{"compound": "CsHSe", "space_group": "#11", "system": "(110) facet, slab thickness = 10.8 Å", "method": "N12-SX", "calculated smallest direct gap [eV]": 3.541}